First-principles data

r2SCAN+rVV10 shifted to the HSE06 gap predicts that C10H8Cl2CuN2 (space group C2/c) has a n (λ = 589 nm, E at 27° to c) of 1.61, a refractive index along the b axis at 589 nm of 2.00 and a real part of the refractive index at 589 nm with the electric field 48° off the a axis of 2.16.
r2SCAN gives Mo4V5 (space group I4/mmm) a perceptual lightness L* of 82, a color coordinate a* of -2, a b* of 2 and a CIELAB chroma C* of 3.
r2SCAN+U predicts that CoMn2O12P3 (space group P-1) has a dE_g/dP of -4.1 meV/GPa, a calculated dE_g/d ln V of 0.59 eV, a calculated volume deformation potential of the minimum direct band gap of 1.09 eV, a volume scaling exponent of the magnetic moment of 0.26 and an inverse volume compressibility of 143 GPa.
r2SCAN+rVV10 predicts that C8H10Mn3N8O10 (space group P21/c) has a Curie-Weiss temperature θCW of -24 K.
r2SCAN gives wurtzite-derived Mg2N3Sb (space group Cmc21) a shear modulus of 64.7 GPa, a Young's modulus E of 165 GPa, a Poisson's ratio of 0.28, a D_calc of 4.35 g/cm³, an inverse volume compressibility of 125 GPa and an A^U of 0.02.
r2SCAN+rVV10 shifted to the HSE06 gap predicts that (C4N2S6F4)(AsF6)2 (space group P-1) has a principal refractive index at 589 nm (57° from b) of 0.00, a n (λ = 589 nm, E at 32° to c) of 1.84 and a real part of the refractive index at 589 nm with the electric field 33° off the a axis of 2.11.
r2SCAN gives Al6LaPd4 (space group P-6m2) a La 5d projected DOS at the Fermi level (states/eV per La atom) of 0.75, a La 4f projected DOS at the Fermi level (states/eV per La atom) of 0.077, a Pd 4d projected DOS at the Fermi level (states/eV per Pd atom) of 0.19 and an Al 3p projected DOS at the Fermi level (states/eV per Al atom) of 0.31.
r2SCAN+rVV10 gives GaLaS4Sr (space group P21/m) a mean net atomic charge of Sr from Bader analysis of 1.58 e, a mean net atomic charge of La from Bader analysis of 1.94 e, a mean net atomic charge of Ga from Bader analysis of 1.26 e and a mean net atomic charge of S from Bader analysis of -1.20 e.
r2SCAN with spin–orbit coupling gives Co2CuSc5 (space group I4/mcm) a magnetocrystalline anisotropy constant of 0.10 MJ/m³ and a magnetic anisotropy ΔE of 0.046 meV per magnetic atom.
r2SCAN+rVV10 gives Mg2RaSe3 (space group Immm) a formation energy per atom of -1.7 eV per atom.
r2SCAN gives Ca3MgAu2 (space group Immm) a ħω_p (intraband, unscreened) of 3.86 eV, a lowest principal unscreened plasma frequency of 2.51 eV, a ħω of the lowest plasmon of 3.71 eV, a width of the transparency window above the plasmon of 0.00 eV, a plasmonic quality factor −ε1/ε2 at 633 nm of 0.75 and a total solar absorptance of an opaque surface of 30 %.
r2SCAN predicts that Er3Ir4Ge13 (space group Pm-3n) has an average volume per atom of 18 Å³ per atom.
r2SCAN+U predicts that PuOF2 (space group C2/c) has a first-neighbor distance r(Pu–O) of 2.22 Å and a first-neighbor distance r(Pu–F) of 2.24 Å.
r2SCAN shifted to the HSE06 gap gives Np3O9Rb (space group Pm) a calculated E_onset − Eg of 0.77 eV, a threshold energy for direct absorption of 10 per micrometer of 3.38 eV, a direct optical absorption coefficient α at λ = 589 nm of 0.00 per μm and an ideal solar cell efficiency η (thickness L = 0.5 μm, direct absorption) of 5.7 %.
r2SCAN+U+rVV10 predicts that Br6CsLaNi (space group P312) has a magnetization of 0.066 T.
r2SCAN gives Ac3BiSn4O14 (space group R-3m) an effective mass of electrons of 0.46 m0.